Simulation summary

We ran SevenNet-l3i5 (machine-learned potential) on MnGe4Se2Te3 (space group I4mm) (+2% uniaxial strain along [001]) and found that its energy relative to the unstrained cell is 1.392 meV/atom and its uniaxial stress, positive in tension is 0.852 GPa.
We ran GGA-PBEsol on AgAl3 (space group C2/m) (+1.6% biaxial strain in the (001) plane) and found that its energy relative to the unstrained cell is 3.441 meV/atom and its mean in-plane stress, positive in tension is 2.213 GPa.
We ran PET-OMAD-S (machine-learned potential) on Cs2PbSnI6 (space group P4/m, No. 83) (-2% equibiaxial strain in (001)) and found that its energy relative to the unstrained cell is 3.907 meV/atom and its mean in-plane stress, positive in tension is -0.719 GPa.
We ran PET-OMAD-S (machine-learned potential) on Ti2HfMoC4 (space group C2/m, No. 12) (under uniaxial strain of +2.4% in the [010] direction) and found that its energy relative to the unstrained cell is 6.675 meV/atom and its uniaxial stress, positive in tension is 8.681 GPa.
When SnPbGe2 (space group R3m, No. 160) (under uniaxial strain of -0.5% in the [0001] direction) is calculated with MACE-MPA-0 (machine-learned potential), the energy relative to the unstrained cell is 0.124 meV/atom and the uniaxial stress, positive in tension is -0.261 GPa.
When CaCuV4O12 (space group P-1, No. 2) (+0.75% equibiaxial strain in (001)) is calculated with PET-OMat-S (machine-learned potential), the energy relative to the unstrained cell is 0.361 meV/atom and the mean in-plane stress, positive in tension is 0.590 GPa.
We ran PET-MAD-S 1.6 (machine-learned potential) on Cd2SeTe (space group P-4m2, No. 115) (+3% equibiaxial strain in (001)) and found that its energy relative to the unstrained cell is 5.910 meV/atom and its mean in-plane stress, positive in tension is 1.021 GPa.
We ran GGA-PBEsol on wurtzite zinc telluride (under uniaxial strain of -2% in the [0001] direction) and found that its energy relative to the unstrained cell is 3.605 meV/atom.
We ran PET-OMAD-S (machine-learned potential) on ZrTa5C6 (space group P2/m, No. 10) (-3% equibiaxial strain in (001)) and found that its energy relative to the unstrained cell is 29.52 meV/atom and its mean in-plane stress, positive in tension is -14.98 GPa.
When Ge5Si9 (space group C2, No. 5) (+1.6% equibiaxial strain in (001)) is calculated with Tersoff (force field), the energy relative to the unstrained cell is 5.595 meV/atom and the mean in-plane stress, positive in tension is 2.639 GPa.
When wurtzite SiGe (-1.2% equibiaxial strain in (11-20)) is calculated with Tersoff (force field), the energy relative to the unstrained cell is 3.669 meV/atom and the mean in-plane stress, positive in tension is -2.333 GPa.
We ran GFN1-xTB (tight binding) on Co4NiSi10 (space group C2/m, No. 12) (under uniaxial strain of -3.6% in the [010] direction) and found that its energy relative to the unstrained cell is 5.711 meV/atom and its uniaxial stress, positive in tension is -3.407 GPa.
We ran GGA-PBEsol on zinc orthostannate (Zn2SnO4) (space group Pbam, No. 55) (-0.5% equibiaxial strain in (001)) and found that its energy relative to the unstrained cell is 0.392 meV/atom and its mean in-plane stress, positive in tension is -1.286 GPa.
When GeSi4 (space group R3m, No. 160) (biaxially strained by +2% in the (10-10) plane, cell otherwise fixed) is calculated with PET-OMAD-S (machine-learned potential), the energy relative to the unstrained cell is 10.08 meV/atom and the mean in-plane stress, positive in tension is 3.754 GPa.
We ran Stillinger-Weber (force field) on Cd2ZnS3 (space group I-4m2, No. 119) (under uniaxial strain of +2% in the [100] direction) and found that its energy relative to the unstrained cell is 3.050 meV/atom and its uniaxial stress, positive in tension is 2.115 GPa.
When titanium dioxide (TiO2) (space group Pnma, No. 62) (-1.5% equibiaxial strain in (001)) is calculated with Buckingham (force field) (remark: doubtful: it relaxed to a cell whose proportions differ from the given one's by over 8%), the energy relative to the unstrained cell is 0.937 meV/atom and the mean in-plane stress, positive in tension is -0.676 GPa.
We ran GGA-PBE on InGa3Al2N6 (space group P-4m2, No. 115) (biaxially strained by -2.25% in the (110) plane, cell otherwise fixed) and found that its energy relative to the unstrained cell is 15.00 meV/atom and its mean in-plane stress, positive in tension is -9.317 GPa.
When SnSiGe2 (space group P3m1, No. 156) (under uniaxial strain of -3% in the [1-100] direction) is calculated with MACE-MPA-0 (machine-learned potential), the energy relative to the unstrained cell is 5.308 meV/atom and the uniaxial stress, positive in tension is -2.235 GPa.
When lonsdaleite-type tin (-3% equibiaxial strain in (11-20)) is calculated with GFN1-xTB (tight binding), the energy relative to the unstrained cell is 16.98 meV/atom and the mean in-plane stress, positive in tension is -2.461 GPa.
We ran SevenNet-l3i5 (machine-learned potential) on TiTa2W2Cr (space group C2/m, No. 12) (under uniaxial strain of +3.6% in the [100] direction, other dimensions fixed) and found that its energy relative to the unstrained cell is 19.43 meV/atom and its uniaxial stress, positive in tension is 10.31 GPa.
We ran PBEsol+D3(BJ) on TlSbO2 (space group P4mm) (-2.25% biaxial strain in the (001) plane, other dimensions held) and found that its energy relative to the unstrained cell is 12.37 meV/atom and its mean in-plane stress, positive in tension is -5.381 GPa.
We ran MACE-MPA-0 (machine-learned potential) on Co (space group Fm-3m) (+0.75% uniaxial strain along [111]) and found that its energy relative to the unstrained cell is 0.665 meV/atom and its uniaxial stress, positive in tension is 2.590 GPa.
When In3GaSe3S (space group P3m1, No. 156) (-1% equibiaxial strain in (0001)) is calculated with MACE-MPA-0+D3(BJ) (machine-learned potential), the energy relative to the unstrained cell is 1.757 meV/atom and the mean in-plane stress, positive in tension is -1.021 GPa.
When Sn3Se2Te (space group P-3m1, No. 164) (biaxially strained by +1.5% in the (0001) plane, cell otherwise fixed) is calculated with SevenNet-0 (machine-learned potential), the energy relative to the unstrained cell is 3.372 meV/atom and the mean in-plane stress, positive in tension is 1.174 GPa.